Computed values

According to GGA-PBEsol, a sheet of AlN (-1.6% uniaxial strain along a shortest lattice vector) has an energy relative to the unstrained cell of 3.893 meV/atom and a uniaxial stress, positive in tension of -1.846 N/m. At the PET-OMAD-S+D3(BJ) (machine-learned potential) level, orthorhombic BaO6PbSn2 in Amm2, #38 (+1% biaxial strain in the (001) plane, other dimensions held) (remark: without LO-TO splitting) shows a top optical phonon of 668 cm-1. At the GGA-PBEsol level, rhombohedral Co3FeS8 in R-3, #148 shows a net moment of 0.21 μB/atom. According to r²SCAN, Mg3GaAlO6 in R3m (+1% uniaxial strain along [0001]) has a mean electron mass of 0.37 m_e.